1. gas-phase dissociative electron attachment e⁻ + SiMeBr2 → SiBr2 + CH3⁻: CCSD(T)//ωB97X-D3(BJ) (remark: not checked against measurements) thermochemical onset at 0 K 1.96 eV
2. dissociative (e,2e) reaction of gas-phase RhI4 leading to neutral RhI3 and the I⁺ ion: ωB97M-V//ωB97X-D3(BJ) (remark: not checked against measurements; includes a large, rough spin-orbit shift; a ground state's spin is unsure) thermochemical onset at 0 K 11.40 eV
3. dissociative (e,2e) reaction of gas-phase AlF2Br leading to neutral AlF2 and the Br⁺ ion: r2SCAN-D4//ωB97X-D3(BJ) (remark: not checked against measurements) thermochemical onset at 0 K 16.04 eV
4. electron-induced ion-pair dissociation of gaseous BH(CO) into CO⁺ and BH⁻: ωB97M-V//ωB97X-D3(BJ) (remark: not checked against measurements; unsure, as CCSD(T) disagrees) thermochemical onset at 0 K 16.00 eV